Simulation summary

Calculations on a neutral Sc vacancy (next to 12 Fe, 1 Sc and 3 Ti) in Sc3TiFe8 (R3m) (36-atom cell, from the pure elements) with SOGGA (remark: doubtful: it includes the strain energy of another functional's geometry) yield an E_f of 4.6 eV.
Calculations on the neutral selenium vacancy (site 4 of 4) in PtS2Se4Sn2 (P3m1, no. 156) (36-site supercell, all Δμ = 0 relative to the elemental phases) with DFT-r2SCAN (remark: doubtful: it includes the strain energy of another functional's geometry) yield an E_f of 1.4 eV.
Calculations on the neutral cobalt vacancy in CoFeGaV (F-43m, no. 216) (32-site supercell, all Δμ = 0 relative to the elemental phases) with r2SCAN+rVV10 (remark: doubtful) yield an E_f of 0.3 eV.
With DFT-HSE06, we obtain for the neutral scandium vacancy in InN7Sc6 (R-3, no. 148) (28-site supercell, all Δμ = 0 relative to the elemental phases) (remark: doubtful: it includes the strain energy of another functional's geometry) an E_f of 11.0 eV.
With DFT-HSE06, we obtain for a neutral selenium antisite on the yttrium site (next to 3 S and 3 Se) in S3Se2Y6 (P-1, no. 2) (33-site supercell, all Δμ = 0 relative to the elemental phases) (remark: doubtful: it includes the strain energy of another functional's geometry) an E_f of 2.4 eV.
Calculations on the neutral platinum vacancy in PtRu (P4/nmm, no. 129) (Ru-rich environment, 36 atoms per supercell) with PET-OMAD-S (machine-learned potential) yield an E_f of 1.8 eV.
With DFT-PBEsol, we obtain for the neutral silver vacancy (11-fold site) in Ag5InZn (P4/mmm, no. 123) (28-site supercell, all Δμ = 0 relative to the elemental phases) an E_f of 0.7 eV.
Calculations on a neutral platinum antisite on the aluminum site in AlCu3Pt (R3m, no. 160) (35-site supercell, all Δμ = 0 relative to the elemental phases) with DFT-r2SCAN (remark: doubtful) yield an E_f of -1.6 eV.
With MACE-MPA-0 (machine-learned potential), we obtain for the neutral oxygen vacancy (site 2 of 5) in O5Se2Tl2 (P1, no. 1) (27-site supercell, all Δμ = 0 relative to the elemental phases) an E_f of 2.0 eV.
With DFT-HSE06, we obtain for a neutral copper antisite on the platinum site in Al8CuPtRh2 (C222, no. 21) (48-site supercell, all Δμ = 0 relative to the elemental phases) (remark: doubtful: it includes the strain energy of another functional's geometry) an E_f of 1.9 eV.
With DFT-PBEsol, we obtain for a neutral Ni vacancy (next to 1 Cu and 11 Ni) in Ni8Cu (I4/mmm) (27-atom cell, Ni-rich) an E_f of 1.7 eV.
With WC, we obtain for the neutral lanthanum vacancy (site 2 of 2) in AsLa8Si5 (I-4, no. 82) (28-site supercell, all Δμ = 0 relative to the elemental phases) (remark: doubtful: it includes the strain energy of another functional's geometry) an E_f of 3.2 eV.